DFT results

C3GeSn4 (11-20) [R3m], 7.5 Å film / DFT (PBE) / electron affinity: 4.1 eV
LuInGaAlO6 [Cm] / SevenNet-0 (machine-learned potential) (remark: doubtful: the cell and its end members may not have kept one structure) / energy of mixing from In2GaAlO6 and Lu2GaAlO6 in the Cm structure: -1.097 meV/atom
Ga3AsBi2 [Imm2] / PET-MAD-S 1.6 (machine-learned potential) / volume: 29 Å³ per atom
NbVO5 [Cm], (010) surface, 3.7 Å film / DFT-LDA / electron affinity: 5.1 eV
Si6Sn5Ge [P31m] / SevenNet-l3i5 (machine-learned potential) / longitudinal speed of sound in a polycrystal: 4.459 km/s / transverse speed of sound in a polycrystal: 2.494 km/s / elastic Debye temperature: 274.6 K
MoNbS4 [P-3m1] / GFN1-xTB (tight binding) / density of states within about 0.4 eV of the Fermi level: 0.462 states/eV per atom
ilmenite cadmium metastannate (0001) [R-3], 20.0 Å film / DFT (PBE) / ionization potential: 6.4 eV
Zr [Fm-3m], (001) surface, 4.5 Å film / r2SCAN meta-GGA / mean distance to the nearest neighbour: 3.022 Å / distance between the film's outermost nuclei: 1.997 Å / shortest distance between two atoms: 3.022 Å
Ta2O3Se [P3m1] / vdW-DF-C09 / density of states within about 0.4 eV of the Fermi level: 0.686 states/eV per atom
NiPtRu2 [P3m1] / DFT (PBEsol) / elastic constant C13: 189.8 GPa / elastic constant C33: 479.7 GPa / elastic constant C44: 82.86 GPa / Poisson's ratio (Hill average): 0.329 / longitudinal speed of sound in a polycrystal: 5.567 km/s / transverse speed of sound in a polycrystal: 2.813 km/s
BeHg2Zn (001) [P2_1], 6.3 Å film / PW91 / computed band gap: 0.0 eV
wurtzite GeSi [P6_3mc] / PET-OMAD-S (machine-learned potential) / formation energy: 0.0 eV per atom